DFT results

We ran DFT-r2SCAN on Mn4IrAl(001) surface (Amm2) and found that its surface energy γ is 1.72 J m-2.
We ran DFT-r2SCAN on ordered Ge0.75Si0.25O2 (P3_221) and found that its ΔE_f is -2.07 eV atom⁻¹.
We ran DFT-r2SCAN on ordered Ga0.5Al0.5BO3 (C2/c) and found that its modulus of rigidity (G) is 165 GPa and its modulus of elasticity is 407 GPa.
We ran DFT-r2SCAN on VPO5 (C2/c) and found that its crystal density is 3.50 g/cm³, its energy relative to the most stable decomposition products is 290 meV/atom and its E_coh is 5.32 eV atom⁻¹.
When Nb2Fe3Al(20-21) surface (P6_3/mmc) is calculated with DFT-r2SCAN, the surface energy γ is 2.57 J m-2.
When Ga2HfTaN5 (Pna21) is calculated with DFT-r2SCAN, the ΔE_f is -1.00 eV atom⁻¹.
When Ti3VRu8Ge3Si (Pm-3m) is calculated with DFT-r2SCAN, the atomic volume is 13.5 Å³ per atom.
We ran DFT-r2SCAN on Hf6V2Ge (P-6m2) and found that its atomic volume is 20.0 Å³ per atom.